Compound & Case & Theory & Remark & Result \\
\hline
pristine Ru(0001) & N atom (bonded to 2 C and Mo, and to Ru of the surface) of intact adsorbed Mo(NtBu)2(NMe2)2, coverage 0.63 per nm² & r2SCAN+rVV10 & partly dissociated, with a bond stretched by over 18% & shortest N–C bond 1.45 Å; longest N–C bond 1.46 Å; d(N–Mo) 2.43 Å; bond length between adsorbate N and surface Ru 2.12 Å; height h above the top non-H atom of the adsorbate-free slab 2.2 Å \\
amorphous In-Ga-Zn-O (In:Ga:Zn = 2:3:1) & O atom (neighbours Ga at 1.93 Å (which has 4 O), In at 2.22 Å (6 O), Zn at 2.22 Å (4 O), In at 2.34 Å (6 O); 3.91 Å from the defect) at an O vacancy (charge +2; the missing O was bonded to 1 In and 2 Ga; nearest metals In at 1.9 Å, Ga at 2.5 Å, Ga at 2.6 Å, Ga at 3.0 Å and Ga at 3.3 Å) & r2SCAN with a full core hole & such values missed their lab check; a learned potential made the glass & shift in the O K-edge absorption threshold with respect to the same atom without the defect 0.96 eV; centre-of-gravity shift of the O K-edge absorption spectrum with respect to the same atom in the defect-free cell -0.41 eV \\